1. Ga1 Hf1 Ti1 Zn1 (I4̄m2, No. 119): PET-OMAD-S (machine-learned potential) formation energy -0.36 eV per atom
2. As2 Cs1 K1 Mg2 (P4mm, No. 99), lattice parameters set to CsKMg₂P₂ values: DFT (r2SCAN) mean distance to the nearest neighbour 2.947 Å, mean distance from the As site to its 4 nearest neighbours 2.682 Å
3. Ba1 P3 (C2/m, No. 12), +1% biaxial strain parallel to (100): PET-OMat-S (machine-learned potential) volume 25.7 Å³ per atom
4. Ag1 Ga1 Sr1 Zn2 (Imm2, No. 44), lattice parameters set to SrMgZn₂Ga values: WC theoretical band gap 0.00 eV
5. As2 Ba1 Hf1 O8 (C2/m, No. 12): r2SCAN+D3(BJ)-ATM formation energy -2.44 eV per atom
6. ordered Ba₀.₅Sr₀.₅O₂ (Cmmm, No. 65): r2SCAN+D4 lowest optical phonon at the zone centre (negative if imaginary) -81.81 cm⁻¹, mean electronic relative permittivity 3.245, long-wavelength refractive index (mean over directions) 1.802
7. Al1 Ir3 Ta1 (Cmcm, No. 63): DFT-PBEsol formation energy -0.54 eV per atom
8. C2 Cl4 S2 (P2₁/c, No. 14): ωB97X theoretical smallest direct gap 9.462 eV
9. Ag2B2Te2SSe (C2): PET-OMat-S (machine-learned potential) (remark: doubtful: the cell is unstable against strain in DFT) bulk modulus 61 GPa
10. Sr5MgS6 (C2/m): DFT-PBEsol volume 25.1 Å³ per atom
11. N2 Sc1 Zr1 (P4/mmm, No. 123), uniaxial ε_[110] = -1.5%, ε⊥ = 0: DFT (r2SCAN) density of states within about 0.2 eV of the Fermi level 0.211 states/eV per atom, mean Fermi velocity 9.065 10⁵ m/s, energy relative to the unstrained cell 4.401 meV/atom, uniaxial stress, positive in tension -8.244 GPa
12. ordered Sn₀.₃₇₅Ge₀.₆₂₅ (Cm, No. 8): DFT (r2SCAN) mean distance from Ge to its 4 nearest neighbours 2.591 Å, mean distance from Sn to its 4 nearest neighbours 2.635 Å
13. tungsten oxytetrafluoride (I4, No. 79): r2SCAN+rVV10 lowest optical phonon at the zone centre (negative if imaginary) 114.7 cm⁻¹
14. Ag1 Pd2 Sc1 (P4/mmm, No. 123): DFT-PBEsol bulk modulus 152 GPa
15. B2 Ba1 Bi2 O7 (R32, No. 155): DFT-PBEsol formation energy -2.06 eV per atom
16. Ga4 N3 P1 (P3m1, No. 156): MACE-MPA-0 (machine-learned potential) formation energy -0.31 eV per atom
17. In1 Nb5 (P4/mmm, No. 123), +3.6% biaxial strain parallel to (001): TM theoretical band gap 0.00 eV
18. O6 Pd2 Zr1 (P3̄1m, No. 162), uniaxial ε_[11̄00] = +1%, ε⊥ = 0: DFT (r2SCAN) lowest optical phonon at the zone centre (negative if imaginary) 192.5 cm⁻¹, mean electronic relative permittivity 8.846, long-wavelength refractive index (mean over directions) 2.974
19. Sc1 W10 Y1 (C2/m, No. 12): GAM volume 16.8 Å³ per atom
20. Si1 Ti2 (P6̄2m, No. 189): DFT (LDA) volume 15.0 Å³ per atom
21. K1 Sb1 Se2 (C2/c, No. 15): DFT-PBEsol hole mass (harmonic mean over directions) 1.205 m_e, shear modulus (Hill average) 7.93 GPa, Young's modulus (Hill average) 20.35 GPa, Poisson's ratio (Hill average) 0.283, longitudinal speed of sound in a polycrystal 2.518 km/s
22. Hf2 N2 Se1 (P6₃/mmc, No. 194): DFT (r2SCAN) mean electron effective mass 0.42 electron masses
23. Nb1 Sn1 Zr1 (I4/mmm, No. 139), +1% biaxial strain parallel to (110): DFT (r2SCAN) (remark: without LO-TO splitting) highest zone-center phonon frequency 234 cm⁻¹
24. B3 beryllium selenide, P = 20 GPa: PBEsol+D3(BJ) volume 13.8 Å³ per atom